Calculated properties

Bi2VO5 [#15] / r2SCAN+U / density ρ: 7.57 g/cc / decomposition energy ΔEd (compound minus competing phases): 41 meV per atom
Cd2MnTe3(01-14) surface [#156] / r2SCAN+rVV10 / specific surface energy: 0.42 J/m²
CuVF6 [P-1], transition: Curie / HSE06 fit to orders / MFA Curie temperature from a fit to magnetic orderings calculated with HSE06: 32 K / paramagnetic Curie temperature θp by energy-mapping analysis with HSE06: -31 K / magnon band width W_mag (HSE06 fit to spin configurations): 17 meV
Ba2MnO4 [I4/mmm] / r2SCAN / maximum local magnetic moment: 2.47 Bohr magnetons / μ0M: 0.00 T / magnetic energy difference ΔE = E_other − EFM (lowest-energy other order): -46 meV per magnetic atom